DFT results

Calculations on a substitutional Tc impurity at the In site in bixbyite indium(III) oxide (space group Ia-3, #206) (charge +1, spin 3/2, on the In site with 6 O at a mean 2.18 Å, about S6 symmetry, nucleus: O with 1 Tc at 2.04 Å and 3 In at 2.19 to 2.27 Å, 2.04 Å from the atom with the most spin, mean of 6 alike) with r2SCAN on HSE06 geometries yield an eQV_zz/h at the ¹⁷O nucleus of -2.21 MHz and a N↑ − N↓ in the atom's Voronoi cell of 0.069 electrons.
Calculations on the Al–H complex (Al_Zr–H_i) in monoclinic zirconium dioxide (charge +1, spin 1/2, about C1 symmetry, nucleus: O with 1 Al at 1.98 Å and 3 Zr at 2.22 to 2.70 Å, 2.47 Å from the atom with the most spin) with HSE (remark: a lower, rearranged state exists; the sign means little, as η is near 1) yield an eQV_zz/h at the ¹⁷O nucleus of -2.14 MHz and a quadrupolar asymmetry parameter ηQ of 0.94.
Calculations on the F–Sc complex (F_O–Sc_Hf) in ordered Hf0.5Zr0.5O2 (space group Pc, #7) (polar orthorhombic phase, Hf and Zr in alternate (001) planes, charge +1, spin 1/2, on the O site with 2 Hf and 1 Zr at a mean 2.11 Å, about C1 symmetry, nucleus: O with 2 Zr at 2.06 to 2.15 Å and 1 Hf at 2.13 Å, 2.68 Å from the atom with the most spin) with r2SCAN on HSE06 geometries (remark: a lower, rearranged state exists) yield an eQV_zz/h at the ¹⁷O nucleus of 0.81 MHz and a N↑ − N↓ in the atom's Voronoi cell of 0.054 electrons.
With HSE, we obtain for a substitutional Bi impurity at the Hf site in hafnon (hafnium orthosilicate) (charge 0, spin 1/2, about D2d symmetry, nucleus: O with 1 Si at 1.62 Å and 2 Hf at 2.09 to 2.29 Å, 4.57 Å from the atom with the most spin, mean of 4 alike) (remark: the sign means little, as η is near 1) an eQV_zz/h at the ¹⁷O nucleus of -2.86 MHz and a quadrupolar asymmetry parameter ηQ of 0.92.
Calculations on the Sc–Y complex (Sc_Hf–Y_Hf) in monoclinic hafnia (space group P21/c, #14) (charge -1, spin 1/2, about C1 symmetry, nucleus: O with 2 Hf at 2.02 to 2.04 Å and 1 Y at 2.29 Å, 2.7 Å from the atom with the most spin) with r2SCAN on HSE06 geometries (remark: this charge is never the stable one) yield an eQV_zz/h at the ¹⁷O nucleus of 1.98 MHz and a N↑ − N↓ in the atom's Voronoi cell of 0.081 electrons.